DFT results

Within PBEsol on HSE06 geometries, Mg on B's site in h-BN (space group P63/mmc) (at the measured lattice, charge 0, spin 1/2, about C1 symmetry, nucleus: B with 3 N at 1.42 to 1.45 Å, 1.42 Å from the atom with the most spin) is found to have an a_iso(¹¹B) of -7.97 MHz, an axial part b of the boron-11 hyperfine tensor (where A∥ = a + 2b) of 3.47 MHz, a ¹¹B quadrupolar coupling constant CQ of 3.41 MHz and a Voronoi spin population of the atom of 0.007 electrons.